DFT results

crystal  symmetry  method  result
Cu12Sb4S13 tetrahedrite  -  DFT (r2SCAN)  copper 3d occupation number per atom 9.7; EF-referenced center of mass of the occupied Cu 3d partial DOS -2.05 eV; antimony 5s occupation number per atom 1.8; EF-referenced center of mass of the occupied Sb 5s partial DOS -8.95 eV; antimony 5p occupation number per atom 2.6; sulfur 3p occupation number per atom 4.8
MoN  P63/mmc  DFT (r2SCAN)  molybdenum 4d occupation number per atom 4.5; EF-referenced center of mass of the occupied Mo 4d partial DOS -4.37 eV; nitrogen 2p occupation number per atom 4.0; EF-referenced center of mass of the occupied N 2p partial DOS -6.45 eV
GaIr2  C2/m  DFT (r2SCAN)  iridium 5d occupation number per atom 7.9; EF-referenced center of mass of the occupied Ir 5d partial DOS -3.46 eV; gallium 4s occupation number per atom 1.1; EF-referenced center of mass of the occupied Ga 4s partial DOS -7.77 eV; gallium 4p occupation number per atom 2.2; EF-referenced center of mass of the occupied Ga 4p partial DOS -5.06 eV
NpIn2O6  P42/mnm  r2SCAN+U  neptunium 5f occupation number per atom 3.5; barycentre of the filled part of the Np 5f band referenced to the valence band edge Ev -1.38 eV; oxygen 2p occupation number per atom 4.7; barycentre of the filled part of the O 2p band referenced to the valence band edge Ev -2.02 eV
As8Te3  R-3m  r2SCAN+rVV10  arsenic 4s occupation number per atom 1.8; EF-referenced center of mass of the occupied As 4s partial DOS -11.23 eV; arsenic 4p occupation number per atom 3.1; EF-referenced center of mass of the occupied As 4p partial DOS -4.26 eV; tellurium 5s occupation number per atom 1.9; EF-referenced center of mass of the occupied Te 5s partial DOS -11.75 eV
La5Pt2Al3  Cmcm  DFT (r2SCAN)  lanthanum 5d occupation number per atom 2.2; EF-referenced center of mass of the occupied La 5d partial DOS -1.66 eV; lanthanum 4f occupation number per atom 0.1; EF-referenced center of mass of the occupied La 4f partial DOS -1.41 eV; platinum 5d occupation number per atom 8.9; EF-referenced center of mass of the occupied Pt 5d partial DOS -3.78 eV
Cd3ZnTe4  P-43m  r2SCAN+rVV10  cadmium 4d occupation number per atom 10; barycentre of the filled part of the Cd 4d band referenced to the valence band edge Ev -8.33 eV; zinc 3d occupation number per atom 10; barycentre of the filled part of the Zn 3d band referenced to the valence band edge Ev -6.76 eV; tellurium 5s occupation number per atom 1.9; barycentre of the filled part of the Te 5s band referenced to the valence band edge Ev -10.87 eV
Ga3InN4  P3m1  DFT (r2SCAN)  gallium 4p occupation number per atom 0.9; barycentre of the filled part of the Ga 4p band referenced to the valence band edge Ev -3.48 eV; nitrogen 2p occupation number per atom 4.2; barycentre of the filled part of the N 2p band referenced to the valence band edge Ev -2.99 eV
ZnVGd2As2O2  P-4m2  DFT (r2SCAN)  oxygen 2p occupation number per atom 4.8; EF-referenced center of mass of the occupied O 2p partial DOS -4.76 eV
Mg2Au8Sb  C2/m  DFT (r2SCAN)  gold 5d occupation number per atom 9.8; EF-referenced center of mass of the occupied Au 5d partial DOS -4.64 eV; antimony 5s occupation number per atom 1.9; EF-referenced center of mass of the occupied Sb 5s partial DOS -9.32 eV; antimony 5p occupation number per atom 3.5; EF-referenced center of mass of the occupied Sb 5p partial DOS -4.03 eV
Al2Pd3Sr  Cmcm  DFT (r2SCAN)  palladium 4d occupation number per atom 9.5; EF-referenced center of mass of the occupied Pd 4d partial DOS -3.32 eV; aluminum 3p occupation number per atom 2.2; EF-referenced center of mass of the occupied Al 3p partial DOS -3.34 eV
PtPd2Fe  P21/m  DFT (r2SCAN)  iron 3d occupation number per atom 6.4; EF-referenced center of mass of the occupied Fe 3d partial DOS -4.00 eV; palladium 4d occupation number per atom 9.3; EF-referenced center of mass of the occupied Pd 4d partial DOS -2.97 eV; platinum 5d occupation number per atom 9.0; EF-referenced center of mass of the occupied Pt 5d partial DOS -3.42 eV